PBE gives AlVC₂ [R3m] (remark: doubtful: it includes the strain energy of another functional's geometry) a formation energy of 0.09 eV/atom.